First-principles data

In2 Se2 Te1 (space group Cc, No. 9) by r2SCAN+rVV10 => net magnetic moment 0.00 μB/atom
Ca1 N2 Ti1 (space group Pmmn, No. 59) by r2SCAN+rVV10 => net magnetic moment 0.00 μB/atom
C1 F1 In1 N2 (space group Pmmm, No. 47) by DFT-HSE06 => net magnetic moment 0.00 μB/atom
Cs1 In6 Sn1 (space group R-3m, No. 166) by DFT-r2SCAN => net magnetic moment 0.00 μB/atom
Mo2CCl2 (space group P-3m1) by r2SCAN+D4 => net magnetic moment 0.00 μB/atom
Al1 H1 Ti3 (space group Pm-3m, No. 221) by DFT-r2SCAN => net magnetic moment 0.00 μB/atom
ReO3-type ScF3 by DFT-r2SCAN => net magnetic moment 0.00 μB/atom
CaCu4Al8 (space group I4/mmm) by r2SCAN+rVV10 => net magnetic moment 0.00 μB/atom
Ca1 H1 P1 Zn1 (space group P3m1, No. 156) by DFT-r2SCAN => net magnetic moment 0.00 μB/atom
Ca1 In2 Te1 (space group I4/mmm, No. 139) by DFT-PBEsol => net magnetic moment 0.00 μB/atom
Ge1 Ni1 Th1 (space group F-43m, No. 216) by DFT-r2SCAN => net magnetic moment 0.00 μB/atom
LiMgBN2 (space group I-4m2) by vdW-DF3-opt2 => net magnetic moment 0.00 μB/atom
Cl4 I1 Li1 (space group P4/n, No. 85) by r2SCAN+D4 => net magnetic moment 0.00 μB/atom
K2AuH3 (space group C2/c) by DFT-r2SCAN => net magnetic moment 0.00 μB/atom
In1 Ta3 (space group Pm-3n, No. 223) by DFT-r2SCAN => net magnetic moment 0.00 μB/atom
Fe1 Mn2 Ni1 (space group P4mm, No. 99) by DFT-r2SCAN => net magnetic moment 0.00 μB/atom
Li2 O9 Si4 (space group P4_2, No. 77) by r2SCAN+rVV10 => net magnetic moment 0.00 μB/atom
Ga1 I5 Pb1 (space group P4/n, No. 85) by DFT-r2SCAN => net magnetic moment 0.00 μB/atom
Ni3 P1 Pd3 Si2 (space group P-62m, No. 189) by DFT (LDA) => net magnetic moment 0.00 μB/atom
BeCrO4 (space group I-4) by DFT-r2SCAN => net magnetic moment 0.00 μB/atom
Pb1 Pt2 (space group Fd-3m, No. 227) by r2SCAN+rVV10 => net magnetic moment 0.00 μB/atom
Al1 Ir1 Y1 (space group Pnma, No. 62) by DFT-PBE => net magnetic moment 0.00 μB/atom
Cl1 F1 Ge1 (space group P2_1/c, No. 14) by r2SCAN+rVV10 => net magnetic moment 0.00 μB/atom
Br1 Hg1 I1 (space group Cmc2_1, No. 36) by r2SCAN+D4 => net magnetic moment 0.00 μB/atom